Simulation summary

## rhombohedral AlGaP₂ (space group #160), (112̄0) slab, 7.8 Å film
PBE+D3(BJ) results
remark: doubtful: it includes the strain energy of another functional's geometry
surface energy: 1.07 J/m2

## wolframite-type O₄ScTa
HSEsol results
calculated band gap: 5.68 eV

## CuPt-ordered AlAs₂Ga, (112̄0) slab, 16.0 Å film
r²SCAN results
calculated band gap: 1.24 eV

## orthorhombic As₄Ga₂In₃Sb (space group #44), (100) slab, 8.5 Å film
MACE-MPA-0 (machine-learned potential) results
surface energy: 0.43 J/m2